Simulation summary

HSE06 run on RbK₃Te₂Br₈I₄ (Pm) finished: energy of mixing from K2TeBr4I2 and Rb2TeBr4I2 in the C2/m structure = 0.827 meV/atom